DFT results

Task: estimate the PBE result for ordered Ge0.8Si0.2 (space group Imma) (-2.25% (010) biaxial strain) (remark: doubtful: it includes the strain energy of another functional's geometry).
Answer: energy relative to the unstrained cell 26.24 meV/atom